Simulation summary

- gaseous RuO4, name: ruthenium tetroxide: ωB97M-V//ωB97X-D3(BJ) (remark: not checked against measurements; the double hybrid and the other functionals disagree; spin-contaminated) IP_ad 12.07 eV
- AlMe2(OiPr) adsorbed on fluorinated β-Ga2O3(010), with 2.9 terminal F and 8.7 bridging F per nm², coverage 0.73 per nm², reacted: split into AlC4H10O (on F and Ga) and CH3 (on Ga), 1 Al-C bond opened: rev-vdW-DF2//r2SCAN+rVV10 (remark: not checked against measurements; counts from the monomer, though the vapour can be largely dimers; the surface is metastable, as it has a lower form; other products may be lower) adsorption energy with surface reaction, referenced to the gas-phase molecule (exothermic negative) -3.76 eV